{"compound": "bare monoclinic HfO2(001)", "system": "surface Hf atom (bonded to 4 O, and to O of the adsorbate; 0.9 Å below the adsorbate-free surface's top heavy atom) beside reacted Si(OEt)4 (split into C6H15O3Si (on Hf and O) and C2H5O (on Hf)), coverage 0.95 per nm²", "method": "PBEsol ΔSCF on r2SCAN+rVV10 geometries", "remark": "its lab check passed, but had no case like this; the surface is metastable, as it has a lower form; other products may be lower; less sure for a transition metal in a compound", "core-level Hf 4f7/2 binding-energy shift (relative to the substrate's own line) [eV]": 0.22}